Simulation summary

Mo (bcc) grain boundary (Σ3, twist, (110) plane) with Cr solute, 1 solute atom per 0.84 nm² by RPBE (remark: the same calculation in r2SCAN missed its lab check) → min E_seg vs. substitutional solute in bulk Mo (E_seg < 0: segregation favored) -0.05 eV
Ag at the Mo/TiN coincidence phase boundary, (110) plane of Mo against the N-terminated (111) plane of TiN, areal solute density 1/0.98 nm⁻², commensurate 14:13 surface cells, θ = 0.8°, ε(TiN) = 0.2%, -2.7% by PBEsol (remark: not checked against measurements; an idealized interface, with no sites tried inside the TiN) → min E_seg vs. substitutional solute in bulk Mo (E_seg < 0: segregation favored) -0.49 eV
Zn at the Mo(110)/β-Si3N4(0001) coincidence interface, solute at the most open of the Mo sites, 1.05 nm² of interface per solute, matching 15:2 surface unit cells, rotated 19.5°, Si3N4 at 3.6% and 1.5% strain by r²SCAN (remark: not checked against measurements; an idealized interface, with no sites tried inside the Si3N4) → impurity segregation energy with respect to the substitutional position in bulk Mo (negative = attractive) -0.71 eV